Computed values

* beta-N4Si3, Nb dopant on a Si site, total spin moment of 0 μB in the -3 charge state and 1 μB in the -4 charge state, with a metastable structure in the -3 charge state: HSE (remark: one charge is never the lowest (negative U); an unsure charge correction; such energies were too low in their lab check) vertical optical transition energy for electron ionization at q = -4 1.55 eV, Eem for hole capture at q = -4 (vertical, if radiative) 4.22 eV, optical ionization energy (vertical) for hole detrapping from charge -3 5.72 eV